We ran r2SCAN+SOC on Y3PtGa3Si2 in P-62m and found that its electronic density of states near the Fermi level (within about 0.2 eV) is 0.411 states/eV per atom.